{"formula": "NiTiHf2 (110)", "sg": "P4/mmm", "case": "11.0 Å slab", "xc": "PBEsol", "density of states within about 0.2 eV of the Fermi level [states/eV per atom]": 1.118}
{"formula": "Fe2O3", "case": "(100) thin film, ca. 10 Å thick, outermost iron exchanged for aluminum", "xc": "HSE06", "remark": "doubtful", "calculated band gap [eV]": 2.50}
{"formula": "Sr2Au3Zn4Sn", "sg": "P-4m2", "case": "neutral Au vacancy (4-fold site), 30-atom cell, from the pure elements", "xc": "HSE06", "remark": "doubtful: it includes the strain energy of another functional's geometry", "defect formation energy [eV]": 1.00}
{"formula": "Pt3La3P2", "case": "(001) thin film, thickness: approx. 8 Å, indexing: ordered cell", "xc": "PBEsol", "calculated band gap [eV]": 0.00}